First-principles data

Formula & Space group & Case & Functional & Result \\
\hline
ordered Ga$_{0.75}$Al$_{0.25}$As$_{0.5}$Sb$_{0.5}$ & R3m & under uniaxial strain of -2% in the [1$\bar{1}$00] direction & GGA-PBEsol & lowest optical phonon at the zone centre (negative if imaginary) 37.45 cm⁻¹ \\
Mg$_2$CdZn$_3$O$_6$ & P3m1 & +0.8% (10$\bar{1}$0) biaxial strain & r²SCAN & lowest optical phonon at the zone centre (negative if imaginary) 61.22 cm⁻¹; mean electronic relative permittivity 4.282; long-wavelength refractive index (mean over directions) 2.069 \\